First-principles data

[GGA-PBEsol] Hf diffusion in bulk hcp Ru (remark: the same calculation in r2SCAN missed its lab check): overall diffusion activation energy (migration plus any defect formation) = 5.12 eV
[RPBE] Cu GB diffusion in fcc Ir (along the Σ3(111)[1-10] STGB) (remark: the same calculation in r2SCAN missed its lab check): activation energy for diffusion along [1-10] (including any defect formation energy) = 3.25 eV, activation energy for diffusion along [11-2] (including any defect formation energy) = 3.25 eV, minimum activation energy over directions, referenced to bulk diffusion = -0.56 eV, lowest grain-boundary diffusion activation energy relative to bulk, including the segregation energy = -0.76 eV